DFT results

Compound & Symmetry & System & Functional & Remark & Result \\
\hline
h-BN & P63/mmc & N on B's site next to O on N's site, at the measured lattice, charge +1, atom: B with 1 O at 1.38 Å and 2 N at 1.43 to 1.46 Å, 1.4 Å from the defect & r2SCAN ΔSCF & such values missed their lab check, which had only other elements & B 1s core-level binding energy shift from the defect-free crystal 1.65 eV; initial-state B 1s binding-energy shift with respect to the pristine crystal 1.51 eV; screening contribution to the B 1s binding-energy shift with respect to the pristine crystal 0.14 eV \\
bare GaN (10$\bar{1}$0) substrate & - & B atom (in B2H6; bonded to 4 H) of reacted B2H6 (rearranged), adsorbate coverage of 1.01 per nm² & HSE06 ΔSCF on r2SCAN+rVV10 geometries & not checked against measurements; other products may be lower & B 1s core-level shift with respect to B bound to 4 H and another B in gaseous B$_{2}$H$_{6}$ -2.78 eV \\
wurtzite AlN & P63mc & B on Al's site next to S on N's site, charge -1, atom: B with 3 N at 1.68 to 1.69 Å and 2 Al at 2.19 to 2.20 Å, part of the defect & PBEsol ΔSCF on r2SCAN geometries & such values missed their lab check, which had only other elements & B 1s core-level binding energy shift relative to substitutional B on the Al site in charge state 0 -2.93 eV \\
amorphous HfO$_{2}$ with 6.7 OH groups/nm² & - & B atom (bonded to 3 C, and to O of the surface) of intact adsorbed BMe3, adsorbate coverage of 0.84 per nm² & PBEsol ΔSCF on r2SCAN+rVV10 geometries & not checked against measurements; one small patch, and a learned potential made the glass & core-level B 1s binding-energy shift (relative to B bonded to 3 C in gaseous BMe3) -3.03 eV \\